We ran r2SCAN+rVV10 on C18H12CrN3O2 in P-1 and found that its opposite-spin valence band edge below the VBM is 0.02 eV and its energy separation between the spin-up and spin-down conduction band minima is 0.04 eV.
When Li$_4$Ba$_2$SrAs$_4$ (lithium barium strontium arsenide) in Immm, orthorhombic is calculated with r2SCAN meta-GGA, the shortest As–As distance is 2.51 angstrom, the shortest Li–Li distance is 2.73 angstrom, the closest Li–As contact distance is 2.78 angstrom, the closest Sr–As contact distance is 3.21 angstrom and the closest Li–Ba contact distance is 3.25 angstrom.
We ran r2SCAN+U on KNaMnO2 in Cccm and found that its absolute value of eQV_zz/h at the manganese nucleus is 33.2 MHz and its highest Mn NQR frequency is 9.72 MHz.
When CoTi$_2$O$_5$ (cobalt titanium oxide) in Cmcm, orthorhombic is calculated with r2SCAN+U, the mean-field ordering temperature is 50 K, the paramagnetic Curie temperature θ$_p$ is -48 K, the spin-wave bandwidth is 8.9 meV and the maximum magnon propagation speed is 4.7 km s⁻¹.
We ran r2SCAN meta-GGA on intermetallic Mg$_4$RhCu$_3$ in P4/mmm, tetragonal and found that its real part of the relative permittivity at 633 nm is -9.6 and its imaginary part of the dielectric function at 633 nm is 12.
When intermetallic Y$_5$Ru$_4$Pd in P4/mmm, tetragonal is calculated with r2SCAN meta-GGA, the C11 is 206 GPa, the C12 is 68.1 GPa, the C13 is 70.9 GPa, the C33 is 197 GPa, the C44 is 37.6 GPa and the C66 is 38.6 GPa.
When SrRu$_3$O$_{12}$ (strontium ruthenium oxide) in R3c, rhombohedral is calculated with HSE06 hybrid DFT, the calculated bandgap E$_g$ for a single spin orientation is 3.96 eV.
When Na$_3$AlP$_3$O$_9$N in P2$_1$3, cubic is calculated with r2SCAN meta-GGA, the N 2p electron count per atom (filled states) is 4.4 and the occupied N 2p band center relative to the valence band maximum is -4.21 eV.